Computed values

* Cu6Sn5 (C2/c), η′-phase structure, axes b < c < a, β = 98°, in shear on (110) along [-110], other stresses relaxed: PBEsol true shear stress (at 1.4% shear strain) 0.59 GPa, true shear stress (at 3.5% shear strain) 1.42 GPa, true shear stress (at 7% shear strain) 2.77 GPa, true shear stress (at 10.5% shear strain) 4.14 GPa, true shear stress (at 14% shear strain) 5.23 GPa, true shear stress (at 17.5% shear strain) 6.00 GPa
* Ni(CH2CHCH2)Cp adsorbed on Al-terminated NiAl(100): rev-vdW-DF2 (remark: this method missed its lab check) formation energy (against Ni(CH2CHCH2)Cp(g)) -3.69 eV, formation energy (against Ni(s), CH4(g) and H2(g)) 6.12 eV
* clean Al(111), ordered monolayer of the phosphonic acid C18H39O3P (R-PO(OH)2 → RPO3* + H2, R = octadecyl), 4.15 molecules/nm², 2 per cell: BEEF-vdW on rev-vdW-DF2 geometries (remark: not checked against measurements) work function of the uncoated surface 4.27 eV
* the transition state of the gas-phase silylation MoI4 + SiHCl3 → Mo(SiCl3)I3 + HI, triplet path: ωB97X-V Mo-I distance (breaking bond) 2.88 Å, Mo-I Mayer bond order (breaking bond) 0.76, H-Si distance (breaking bond) 1.91 Å, H-Si Mayer bond order (breaking bond) 0.19, Mo-Si distance (forming bond) 2.68 Å, Mo-Si Mayer bond order (forming bond) 0.71